Computed values

DFT (r2SCAN) predicts that tetragonal dimolybdenum boride has a field gradient Vzz (Mo) of 2.62 ×10²¹ V/m², a field gradient's asymmetry (Mo) of 0.77, a quadrupole coupling size (Mo) of 1.40 MHz, a highest NQR line (Mo) of 0.383 MHz, a field gradient Vzz (B) of 1.20 ×10²¹ V/m² and a field gradient's asymmetry (B) of 0.00.
r²SCAN+rVV10 gives Cs2ZnBr4 (Pnma) a field gradient Vzz (Zn) of 0.68 ×10²¹ V/m², a field gradient's asymmetry (Zn) of 0.20, a quadrupole coupling size (Zn) of 2.00 MHz and a highest NQR line (Zn) of 0.597 MHz.
DFT (r2SCAN) gives intermetallic YScMg₂Au₄ (No. 166) a field gradient Vzz (Y) of -1.02 ×10²¹ V/m², a field gradient's asymmetry (Y) of 0.00, a field gradient Vzz (Sc) of -0.47 ×10²¹ V/m², a field gradient's asymmetry (Sc) of 0.00, a quadrupole coupling size (Sc) of 2.52 MHz and a highest NQR line (Sc) of 0.541 MHz.
DFT (r2SCAN) gives intermetallic Zr₅FeRh₂ (No. 55) a field gradient Vzz (Fe) of 13.8 ×10²¹ V/m², a field gradient's asymmetry (Fe) of 0.43, a field gradient Vzz (Rh) of 3.72 ×10²¹ V/m² and a field gradient's asymmetry (Rh) of 0.02.
DFT (r2SCAN) gives intermetallic Ca₄Ni (No. 221) a field gradient Vzz (Ni) of 0.00 ×10²¹ V/m².
r²SCAN+rVV10 predicts that C18H24CuN2O16S2 (P-1) has a field gradient Vzz (N) of -10.1 ×10²¹ V/m², a field gradient's asymmetry (N) of 0.28, a quadrupole coupling size (N) of 4.99 MHz, a highest NQR line (N) of 4.10 MHz, a field gradient Vzz (Cu) of -18.2 ×10²¹ V/m² and a field gradient's asymmetry (Cu) of 0.00.
r²SCAN+rVV10 gives C₁₃H₁₃NO₂ (No. 2) a field gradient Vzz (N) of -9.16 ×10²¹ V/m², a field gradient's asymmetry (N) of 0.15, a quadrupole coupling size (N) of 4.53 MHz and a highest NQR line (N) of 3.56 MHz.
DFT (r2SCAN) gives Er2Mg3Ru (P4/mmm) a field gradient Vzz (Ru) of 6.56 ×10²¹ V/m², a field gradient's asymmetry (Ru) of 0.00, a quadrupole coupling size (Ru) of 73.0 MHz and a highest NQR line (Ru) of 21.9 MHz.
DFT (r2SCAN) gives MnRh4ZnGa2 (P4/mmm) a field gradient Vzz (Zn) of -0.02 ×10²¹ V/m².
DFT (r2SCAN) gives intermetallic Ca₁₂Cu₆Ga (No. 204) a field gradient Vzz (Ca) of 1.42 ×10²¹ V/m², a field gradient's asymmetry (Ca) of 0.29, a quadrupole coupling size (Ca) of 1.40 MHz, a highest NQR line (Ca) of 0.298 MHz, a field gradient Vzz (Cu) of 3.24 ×10²¹ V/m² and a field gradient's asymmetry (Cu) of 0.03.
DFT (r2SCAN) predicts that beta-cadmium(II) oxalate has a field gradient Vzz (Cd) of -10.4 ×10²¹ V/m², a field gradient's asymmetry (Cd) of 0.63, a field gradient Vzz (C) of 3.92 ×10²¹ V/m² and a field gradient's asymmetry (C) of 0.33.
DFT (r2SCAN) predicts that intermetallic Nb₂V₃Ni (No. 194) has a field gradient Vzz (Nb) of -2.47 ×10²¹ V/m², a field gradient's asymmetry (Nb) of 0.00, a quadrupole coupling size (Nb) of 19.1 MHz, a highest NQR line (Nb) of 3.19 MHz, a field gradient Vzz (V) of -2.75 ×10²¹ V/m² and a field gradient's asymmetry (V) of 0.51.